Simulation summary

rhombohedral NbSnS₂Se₂ [R3m], 3 GPa | LDA | electronic DOS in a window of about ±0.2 eV centered on the Fermi energy: 0.668 states/eV per atom